HfNb<sub>5</sub>VN<sub>7</sub> (I4mm, tetragonal) was studied in r2SCAN meta-GGA, where its net magnetic moment μ equals 0.11 μB/atom.
Ba<sub>2</sub>FeTaO<sub>6</sub> (Fm-3m, cubic) (P4/mmm chemical order, 100% hetero-pairs) was studied in r2SCAN meta-GGA (remark: not the ground state), where its E<sub>form</sub> equals -2.95 eV atom⁻¹.
Within MS-B86bl, VFe<sub>3</sub> (Pm-3n, cubic) (remark: doubtful) is found to have a volume per atom of 12.0 A^3/atom.
TaMoAuAl<sub>5</sub> (Pmm2, orthorhombic) (under biaxial strain of -0.5% in the (100) plane) was studied in HSE06 hybrid DFT, where its calculated band gap equals 0.00 eV.
Within HSE06 hybrid DFT, CrB<sub>3</sub> (R-3m, rhombohedral) is found to have a calculated band gap of 0.00 eV.
Within PET-OMAD-S (machine-learned potential), BaRh<sub>3</sub>Cd<sub>2</sub> (P6/mmm, hexagonal) (remark: without LO-TO splitting) is found to have a top zone-centre optical mode of 236 1/cm.
Within TM, Cs<sub>3</sub>SF (Pm-3m, cubic) is found to have an optical absorption threshold at 10 per micron of 2.868 eV, a reflectance (589 nm) of 14.39 %, a n at 589 nm of 2.222, an extinction coefficient at 589 nm of 0.001, a n at 193 nm of 1.613 and an extinction coefficient at 193 nm of 0.477.
Within PET-OMAD-S (machine-learned potential), MgCdPt<sub>3</sub>Si (R3m, rhombohedral) is found to have a modulus of rigidity (Hill average) of 66.24 GPa, a modulus of elasticity (Hill average) of 175.3 GPa, an elastic tensor component C<sub>11</sub> of 272.2 GPa, an elastic tensor component C<sub>12</sub> of 120.1 GPa, an elastic tensor component C<sub>13</sub> of 98.93 GPa and an elastic tensor component C<sub>33</sub> of 308.8 GPa.
Within HSE06 hybrid DFT, Ge3Sb2Se3Te3 (R3m) is found to have a density of states within about 0.4 eV of the Fermi energy of 0.156 states/eV per atom.
Within SCAN, Ba<sub>2</sub>SrTi<sub>3</sub>O<sub>9</sub> (Pm, monoclinic) (remark: doubtful: it includes the strain energy of another functional's geometry) is found to have an E<sub>form</sub> of -3.50 eV atom⁻¹.
CaCuFeP<sub>2</sub> (I-4m2, tetragonal) was studied in vdW-DF2 (remark: not the ground state; doubtful: it relaxed to a cell whose proportions differ from the given one's by over 8%), where its net magnetic moment μ equals 0.46 μB/atom.
Mg<sub>3</sub>YTe<sub>4</sub> (Cmmm, orthorhombic) ((001) in-plane biaxial strain of +3%, no out-of-plane cell relaxation) was studied in DFT (PBEsol), where its density of states within about 0.2 eV of the Fermi energy equals 0.389 states/eV per atom, its energy relative to the unstrained structure equals 15.45 meV/atom and its mean in-plane stress σ<sub>∥</sub> (positive = tensile) equals 3.007 GPa.